Within r²SCAN+rVV10//rev-vdW-DF2, O transfer from adsorbed cyclo[CH(O)CH<sub>2</sub>CH<sub>2</sub>CHCHCH] to the Ru(0001) surface to form adsorbed chd (chd: 1,3-cyclohexadiene) (remark: not checked against measurements) is found to have a ΔE<sub>rxn</sub> (species adsorbed separately) of -0.97 eV.